Simulation summary

- low-density amorphous structure of InGaZnO4 at 4.75 grams per cubic centimetre, Zn atom (bonded to 3 O; to 4 O without the defect; 2.59 Å from the defect) at an O vacancy holding two H (charge +2; as one H on metal and a hydroxyl; the missing O was bonded to 1 In, 1 Ga and 1 Zn; nearest metals Ga at 1.8 Å, In at 2.1 Å, Zn at 2.6 Å, Ga at 3.1 Å and Zn at 3.8 Å): DFT (r2SCAN) (remark: not checked against measurements; a learned potential made the glass; without the cell's charged background, about 0.2 eV higher per unit of positive charge; with the core hole its sign may differ) initial-state ΔBE(Zn 1s) vs. the Zn mean in the defect-free film 0.34 eV, defect-induced initial-state shift in the Zn 1s binding energy of the same atom 0.86 eV